Simulation summary

compound, case, functional, remark, Ea [eV], "activation barrier for the reverse reaction, starting from the adsorbed products [eV]"
"SiO2 (amorphous, OH coverage 4.1 nm⁻²)", "reaction O-H* + O-PO(OMe)2* → (O)2PO(OMe)* + MeOH (later ligand exchange; following O-H* + PO(OMe)3 → O-PO(OMe)2* + MeOH; the grafted P is bonded to one O of the surface), 1.45 nm² cell", HSE06-D3(BJ)//r2SCAN+rVV10, r2SCAN+rVV10 missed its lab check on barriers; one patch of a glass that a learned potential made, 2.43, 1.94